{"compound": "NiGeF₆", "space_group": "R3̄", "method": "r²SCAN", "average volume per atom [Å³ per atom]": 11.4}